DFT results

Calculations on CuN₄O₁₀ in P2₁/m, #11 with r2SCAN+rVV10 shifted to the HSE06 gap yield an absorption threshold for vertical transitions at α = 1 μm⁻¹ of 3.42 eV, a computed absorption onset energy minus bandgap of 0.01 eV, an absorption threshold for vertical transitions at α = 10 μm⁻¹ of 3.42 eV, an optical absorption coefficient for vertical transitions at a wavelength of 589 nm of 0.00 per μm and an ideal PCE at 0.5 μm absorber thickness (direct transitions only) of 1.6 %.
Calculations on the cesium actinium plutonium oxide Cs₂Ac₂PuO₆ in C2/m, #12 with r2SCAN shifted to the HSE06 gap yield an absorption threshold for vertical transitions at α = 1 μm⁻¹ of 4.38 eV, a computed absorption onset energy minus bandgap of 1.17 eV, an absorption threshold for vertical transitions at α = 10 μm⁻¹ of 5.66 eV, an optical absorption coefficient for vertical transitions at a wavelength of 589 nm of 0.00 per μm and an ideal PCE at 0.5 μm absorber thickness (direct transitions only) of 0.9 %.
Calculations on C₆H₁₀FNO₄ in P-1, #2 with r2SCAN+rVV10 shifted to the HSE06 gap yield an absorption threshold for vertical transitions at α = 1 μm⁻¹ of 6.21 eV, a computed absorption onset energy minus bandgap of 0.04 eV, an absorption threshold for vertical transitions at α = 10 μm⁻¹ of 6.29 eV, an optical absorption coefficient for vertical transitions at a wavelength of 589 nm of 0.00 per μm and an ideal PCE at 0.5 μm absorber thickness (direct transitions only) of 0.0 %.
Calculations on Ba₃Sr(C₂O₄)₄ in P1, #1 with r2SCAN shifted to the HSE06 gap yield an absorption threshold for vertical transitions at α = 1 μm⁻¹ of 5.19 eV, a computed absorption onset energy minus bandgap of 0.17 eV, an absorption threshold for vertical transitions at α = 10 μm⁻¹ of 6.31 eV, an optical absorption coefficient for vertical transitions at a wavelength of 589 nm of 0.00 per μm and an ideal PCE at 0.5 μm absorber thickness (direct transitions only) of 0.0 %.
With r2SCAN+rVV10 shifted to the HSE06 gap, we obtain for BiAsO₃ in P2₁/m, #11 an absorption threshold for vertical transitions at α = 1 μm⁻¹ of 3.82 eV, a computed absorption onset energy minus bandgap of 1.25 eV, an absorption threshold for vertical transitions at α = 10 μm⁻¹ of 4.13 eV, an optical absorption coefficient for vertical transitions at a wavelength of 589 nm of 0.00 per μm and an ideal PCE at 0.5 μm absorber thickness (direct transitions only) of 0.2 %.
With r2SCAN+rVV10 shifted to the HSE06 gap, we obtain for C6H4AgN5 in P-1 an absorption threshold for vertical transitions at α = 1 μm⁻¹ of 4.07 eV, a computed absorption onset energy minus bandgap of 0.07 eV, an absorption threshold for vertical transitions at α = 10 μm⁻¹ of 4.34 eV, an optical absorption coefficient for vertical transitions at a wavelength of 589 nm of 0.00 per μm and an ideal PCE at 0.5 μm absorber thickness (direct transitions only) of 0.0 %.
Calculations on the lanthanum yttrium selenide La₃YSe₆ in R-3, #148 with r2SCAN+rVV10 shifted to the HSE06 gap yield an absorption threshold for vertical transitions at α = 1 μm⁻¹ of 3.27 eV, a computed absorption onset energy minus bandgap of 0.07 eV, an absorption threshold for vertical transitions at α = 10 μm⁻¹ of 3.46 eV, an optical absorption coefficient for vertical transitions at a wavelength of 589 nm of 0.00 per μm and an ideal PCE at 0.5 μm absorber thickness (direct transitions only) of 2.4 %.
Calculations on the bismuth indium chloride BiInCl₄ in C2/c, #15 with r2SCAN+rVV10 shifted to the HSE06 gap yield an absorption threshold for vertical transitions at α = 1 μm⁻¹ of 3.20 eV, a computed absorption onset energy minus bandgap of 0.19 eV, an absorption threshold for vertical transitions at α = 10 μm⁻¹ of 4.01 eV, an optical absorption coefficient for vertical transitions at a wavelength of 589 nm of 0.00 per μm and an ideal PCE at 0.5 μm absorber thickness (direct transitions only) of 2.5 %.
With r2SCAN+rVV10 shifted to the HSE06 gap, we obtain for HgC₁₀N₂H₈Br₂ in Cmmm, #65 an absorption threshold for vertical transitions at α = 1 μm⁻¹ of 3.07 eV, a computed absorption onset energy minus bandgap of 0.46 eV, an absorption threshold for vertical transitions at α = 10 μm⁻¹ of 4.39 eV, an optical absorption coefficient for vertical transitions at a wavelength of 589 nm of 0.00 per μm and an ideal PCE at 0.5 μm absorber thickness (direct transitions only) of 2.9 %.
With r2SCAN+rVV10 shifted to the HSE06 gap, we obtain for C₁₄H₂₁NO₂S in P1, #1 an absorption threshold for vertical transitions at α = 1 μm⁻¹ of 5.03 eV, a computed absorption onset energy minus bandgap of 0.04 eV, an absorption threshold for vertical transitions at α = 10 μm⁻¹ of 5.16 eV, an optical absorption coefficient for vertical transitions at a wavelength of 589 nm of 0.00 per μm and an ideal PCE at 0.5 μm absorber thickness (direct transitions only) of 0.0 %.
Calculations on GdTmH₂Cl₄ in P-6m2, #187 with r2SCAN+rVV10 shifted to the HSE06 gap (remark: 4f levels left out) yield an absorption threshold for vertical transitions at α = 1 μm⁻¹ of 5.61 eV, a computed absorption onset energy minus bandgap of 0.31 eV, an absorption threshold for vertical transitions at α = 10 μm⁻¹ of 6.15 eV, an optical absorption coefficient for vertical transitions at a wavelength of 589 nm of 0.00 per μm and an ideal PCE at 0.5 μm absorber thickness (direct transitions only) of 0.0 %.
With r2SCAN shifted to the HSE06 gap, we obtain for scheelite-type sodium lanthanum tungstate in I-4, #82 an absorption threshold for vertical transitions at α = 1 μm⁻¹ of 5.82 eV, a computed absorption onset energy minus bandgap of 0.11 eV, an absorption threshold for vertical transitions at α = 10 μm⁻¹ of 6.06 eV, an optical absorption coefficient for vertical transitions at a wavelength of 589 nm of 0.00 per μm and an ideal PCE at 0.5 μm absorber thickness (direct transitions only) of 0.0 %.
With r2SCAN shifted to the HSE06 gap, we obtain for CsLi2(OH)3 in P21/m an absorption threshold for vertical transitions at α = 1 μm⁻¹ of 6.22 eV, a computed absorption onset energy minus bandgap of 0.07 eV, an absorption threshold for vertical transitions at α = 10 μm⁻¹ of 7.10 eV, an optical absorption coefficient for vertical transitions at a wavelength of 589 nm of 0.00 per μm and an ideal PCE at 0.5 μm absorber thickness (direct transitions only) of 0.0 %.
With r2SCAN shifted to the HSE06 gap, we obtain for BaGeTeO₆ in P312, #149 an absorption threshold for vertical transitions at α = 1 μm⁻¹ of 5.59 eV, a computed absorption onset energy minus bandgap of 0.57 eV, an absorption threshold for vertical transitions at α = 10 μm⁻¹ of 5.88 eV, an optical absorption coefficient for vertical transitions at a wavelength of 589 nm of 0.00 per μm and an ideal PCE at 0.5 μm absorber thickness (direct transitions only) of 0.0 %.
Calculations on C10H11CrNO2 in P21/m with r2SCAN+rVV10 shifted to the HSE06 gap yield an absorption threshold for vertical transitions at α = 1 μm⁻¹ of 4.23 eV, a computed absorption onset energy minus bandgap of 0.09 eV, an absorption threshold for vertical transitions at α = 10 μm⁻¹ of 4.82 eV, an optical absorption coefficient for vertical transitions at a wavelength of 589 nm of 0.00 per μm and an ideal PCE at 0.5 μm absorber thickness (direct transitions only) of 0.0 %.
Calculations on aluminum phosphate (AlPO₄) in P2₁, #4 with r2SCAN shifted to the HSE06 gap yield an absorption threshold for vertical transitions at α = 1 μm⁻¹ of 9.07 eV, a computed absorption onset energy minus bandgap of 1.63 eV, an absorption threshold for vertical transitions at α = 10 μm⁻¹ of 9.57 eV, an optical absorption coefficient for vertical transitions at a wavelength of 589 nm of 0.00 per μm and an ideal PCE at 0.5 μm absorber thickness (direct transitions only) of 0.0 %.
Calculations on the rubidium magnesium hafnium oxide Rb₂MgHf₂O₆ in R-3, #148 with r2SCAN shifted to the HSE06 gap yield an absorption threshold for vertical transitions at α = 1 μm⁻¹ of 5.70 eV, a computed absorption onset energy minus bandgap of 0.03 eV, an absorption threshold for vertical transitions at α = 10 μm⁻¹ of 6.48 eV, an optical absorption coefficient for vertical transitions at a wavelength of 589 nm of 0.00 per μm and an ideal PCE at 0.5 μm absorber thickness (direct transitions only) of 0.0 %.
With r2SCAN+rVV10 shifted to the HSE06 gap, we obtain for C₁₇H₁₃AgClN₃S in P-1, #2 an absorption threshold for vertical transitions at α = 1 μm⁻¹ of 3.75 eV, a computed absorption onset energy minus bandgap of 0.08 eV, an absorption threshold for vertical transitions at α = 10 μm⁻¹ of 4.35 eV, an optical absorption coefficient for vertical transitions at a wavelength of 589 nm of 0.00 per μm and an ideal PCE at 0.5 μm absorber thickness (direct transitions only) of 0.3 %.
With r2SCAN shifted to the HSE06 gap, we obtain for Mg₂ScSbO₆ in R3, #146 an absorption threshold for vertical transitions at α = 1 μm⁻¹ of 5.79 eV, a computed absorption onset energy minus bandgap of 0.08 eV, an absorption threshold for vertical transitions at α = 10 μm⁻¹ of 6.09 eV, an optical absorption coefficient for vertical transitions at a wavelength of 589 nm of 0.00 per μm and an ideal PCE at 0.5 μm absorber thickness (direct transitions only) of 0.0 %.
With r2SCAN+U shifted to the HSE06 gap, we obtain for NiSc2TiO6 in R3 an absorption threshold for vertical transitions at α = 1 μm⁻¹ of 4.66 eV, a computed absorption onset energy minus bandgap of 0.05 eV, an absorption threshold for vertical transitions at α = 10 μm⁻¹ of 4.78 eV, an optical absorption coefficient for vertical transitions at a wavelength of 589 nm of 0.00 per μm and an ideal PCE at 0.5 μm absorber thickness (direct transitions only) of 0.0 %.
Calculations on C₂O₂N₂Br₂ in P2₁2₁2₁, #19 with r2SCAN+rVV10 shifted to the HSE06 gap yield an absorption threshold for vertical transitions at α = 1 μm⁻¹ of 4.15 eV, a computed absorption onset energy minus bandgap of 0.02 eV, an absorption threshold for vertical transitions at α = 10 μm⁻¹ of 4.20 eV, an optical absorption coefficient for vertical transitions at a wavelength of 589 nm of 0.00 per μm and an ideal PCE at 0.5 μm absorber thickness (direct transitions only) of 0.0 %.
With r2SCAN shifted to the HSE06 gap + SOC, we obtain for CsTlTeF₆ in P3, #143 an absorption threshold for vertical transitions at α = 1 μm⁻¹ of 5.37 eV, a computed absorption onset energy minus bandgap of 0.17 eV, an absorption threshold for vertical transitions at α = 10 μm⁻¹ of 5.63 eV, an optical absorption coefficient for vertical transitions at a wavelength of 589 nm of 0.00 per μm and an ideal PCE at 0.5 μm absorber thickness (direct transitions only) of 0.0 %.
With r2SCAN+U shifted to the HSE06 gap, we obtain for the cesium mercury nickel fluoride CsHgNiF₆ in Imma, #74 an absorption threshold for vertical transitions at α = 1 μm⁻¹ of 3.51 eV, a computed absorption onset energy minus bandgap of 0.19 eV, an absorption threshold for vertical transitions at α = 10 μm⁻¹ of 4.81 eV, an optical absorption coefficient for vertical transitions at a wavelength of 589 nm of 0.00 per μm and an ideal PCE at 0.5 μm absorber thickness (direct transitions only) of 1.1 %.
With r2SCAN+U shifted to the HSE06 gap, we obtain for K3ZnNi2F9 in P4/mmm an absorption threshold for vertical transitions at α = 1 μm⁻¹ of 6.72 eV, a computed absorption onset energy minus bandgap of 0.41 eV, an absorption threshold for vertical transitions at α = 10 μm⁻¹ of 6.96 eV, an optical absorption coefficient for vertical transitions at a wavelength of 589 nm of 0.00 per μm and an ideal PCE at 0.5 μm absorber thickness (direct transitions only) of 0.0 %.
With r2SCAN shifted to the HSE06 gap, we obtain for Ca2(PO4)Cl in Pbcm an absorption threshold for vertical transitions at α = 1 μm⁻¹ of 7.16 eV, a computed absorption onset energy minus bandgap of 0.14 eV, an absorption threshold for vertical transitions at α = 10 μm⁻¹ of 8.13 eV, an optical absorption coefficient for vertical transitions at a wavelength of 589 nm of 0.00 per μm and an ideal PCE at 0.5 μm absorber thickness (direct transitions only) of 0.0 %.
Calculations on CsCaICl₂ in P4/mmm, #123 with r2SCAN shifted to the HSE06 gap + SOC yield an absorption threshold for vertical transitions at α = 1 μm⁻¹ of 5.77 eV, a computed absorption onset energy minus bandgap of 0.13 eV, an absorption threshold for vertical transitions at α = 10 μm⁻¹ of 6.17 eV, an optical absorption coefficient for vertical transitions at a wavelength of 589 nm of 0.00 per μm and an ideal PCE at 0.5 μm absorber thickness (direct transitions only) of 0.0 %.
With r2SCAN+rVV10 shifted to the HSE06 gap, we obtain for C₁₆H₁₈Cu₃N₂O₁₈P₄ in P-1, #2 an absorption threshold for vertical transitions at α = 1 μm⁻¹ of 4.20 eV, a computed absorption onset energy minus bandgap of 0.15 eV, an absorption threshold for vertical transitions at α = 10 μm⁻¹ of 4.26 eV, an optical absorption coefficient for vertical transitions at a wavelength of 589 nm of 0.00 per μm and an ideal PCE at 0.5 μm absorber thickness (direct transitions only) of 0.0 %.
Calculations on C₄H₁₄F₆N₂O₆P₂U₂ in P2₁/c, #14 with r2SCAN+rVV10 shifted to the HSE06 gap yield an absorption threshold for vertical transitions at α = 1 μm⁻¹ of 3.49 eV, a computed absorption onset energy minus bandgap of 0.12 eV, an absorption threshold for vertical transitions at α = 10 μm⁻¹ of 6.85 eV, an optical absorption coefficient for vertical transitions at a wavelength of 589 nm of 0.00 per μm and an ideal PCE at 0.5 μm absorber thickness (direct transitions only) of 1.0 %.
Calculations on the potassium indium plutonium chloride KIn₂PuCl₆ in R3, #146 with r2SCAN+rVV10 shifted to the HSE06 gap yield an absorption threshold for vertical transitions at α = 1 μm⁻¹ of 4.69 eV, a computed absorption onset energy minus bandgap of 1.22 eV, an absorption threshold for vertical transitions at α = 10 μm⁻¹ of 6.09 eV, an optical absorption coefficient for vertical transitions at a wavelength of 589 nm of 0.00 per μm and an ideal PCE at 0.5 μm absorber thickness (direct transitions only) of 0.1 %.
With r2SCAN+rVV10 shifted to the HSE06 gap, we obtain for C₂₀H₁₇GeN in P-1, #2 an absorption threshold for vertical transitions at α = 1 μm⁻¹ of 4.99 eV, a computed absorption onset energy minus bandgap of 0.05 eV, an absorption threshold for vertical transitions at α = 10 μm⁻¹ of 5.36 eV, an optical absorption coefficient for vertical transitions at a wavelength of 589 nm of 0.00 per μm and an ideal PCE at 0.5 μm absorber thickness (direct transitions only) of 0.0 %.
With r2SCAN shifted to the HSE06 gap, we obtain for germanium dioxide (GeO₂) in P6₃22, #182 an absorption threshold for vertical transitions at α = 1 μm⁻¹ of 6.09 eV, a computed absorption onset energy minus bandgap of 0.73 eV, an absorption threshold for vertical transitions at α = 10 μm⁻¹ of 6.47 eV, an optical absorption coefficient for vertical transitions at a wavelength of 589 nm of 0.00 per μm and an ideal PCE at 0.5 μm absorber thickness (direct transitions only) of 0.0 %.
Calculations on Eu2O2(CO3) in Cmcm with r2SCAN shifted to the HSE06 gap yield an absorption threshold for vertical transitions at α = 1 μm⁻¹ of 3.28 eV, a computed absorption onset energy minus bandgap of 0.02 eV, an absorption threshold for vertical transitions at α = 10 μm⁻¹ of 3.53 eV, an optical absorption coefficient for vertical transitions at a wavelength of 589 nm of 0.00 per μm and an ideal PCE at 0.5 μm absorber thickness (direct transitions only) of 2.3 %.